1. triclinic bismuth zirconium oxide (BiZrO₄) (space group P-1), calculated at 300 K: r²SCAN frequency ω at which the normalized cumulative κ_L of 100 nm grains reaches 50% 55 cm⁻¹, frequency ω at which the normalized cumulative κ_L of 100 nm grains reaches 90% 279 cm⁻¹
2. InP3O9 (space group Cc), electrons: HSE06+SOC thermoelectric power (TEP) at 600 K with doping of 1e+18 per cubic centimetre -515 uV/K, thermoelectric power (TEP) at 600 K with doping of 1e+19 per cubic centimetre -319 uV/K, thermoelectric power (TEP) at 600 K with doping of 1e+20 per cubic centimetre -140 uV/K
3. tetragonal ordered CdTe₀.₅S₀.₅ (space group I-42d): r²SCAN powder d_eff 29.3 pm/V, maximum SHG coefficient d for parallel pump and harmonic polarizations 40.0 pm/V, Miller δ 0.166 pm/V
4. rhombohedral BiNb₃(PO₄)₆ (space group R3): r²SCAN most intense Raman peak 1249 cm⁻¹, Raman peak area percent (strongest line) 26, scattering efficiency of the strongest Raman line 320 ×10⁻⁹ per cm per sr, Raman efficiency summed over all modes 1200 ×10⁻⁹ per cm per sr, average ion-clamped dielectric constant 3.41